## Ga2 In1 Lu1 O6 in P-3m1, -1% (0001) biaxial strain
DFT (PBEsol) results
lattice constant a: 3.339 Å
unit-cell parameter c: 11.95 Å
ρ_calc: 7.562 g/cc
mean distance to the closest neighbouring atom: 1.988 Å
smallest first-neighbour distance of lutetium: 2.186 Å
maximum first-shell bond length around lutetium: 2.186 Å

## AlCu in P21/m, +2% biaxial strain in the (010) plane
DFT (PBEsol) results
lattice constant a: 6.323 Å
lattice parameter b: 2.657 Å
unit-cell parameter c: 6.897 Å
ρ_calc: 5.448 g/cc
mean distance to the closest neighbouring atom: 2.530 Å
smallest first-neighbour distance of aluminum: 2.516 Å
experiment: unstrained AlCu (η, C2/m): density = 5.31 g/cm³

## WMoIrO9 in P4mm, at 6 GPa
DFT (PBEsol) results
lattice constant a: 3.740 Å
unit-cell parameter c: 11.22 Å
ρ_calc: 6.518 g/cc
mean distance to the closest neighbouring atom: 1.868 Å
smallest first-neighbour distance of oxygen: 1.861 Å
maximum first-shell bond length around oxygen: 1.880 Å

## ordered In0.5Ga0.5N in R-3m, P = 4 GPa
DFT (PBEsol) results
lattice constant a: 3.118 Å
unit-cell parameter c: 15.36 Å
ρ_calc: 8.191 g/cc
mean distance to the closest neighbouring atom: 2.175 Å
smallest first-neighbour distance of gallium: 2.139 Å
maximum first-shell bond length around gallium: 2.139 Å